First-principles data

## (110)-oriented SnSeS surface (Imma, No. 74), 10.8 Å thick film
PBE+D3(BJ) results
conduction band minimum below the vacuum level: 5.28 eV

## BiSbTe₃ (R3m, No. 160), nanosheet, 1L
PBE+D3(BJ) results
conduction band minimum below the vacuum level: 4.27 eV